{"formula": "Bi2Te3-type In2Te3", "observed": "In2Te3 (α, F-43m): band gap 1.1 eV (298 K)", "xc": "r²SCAN+D3(BJ)", "theoretical bandgap energy [eV]": 0.00}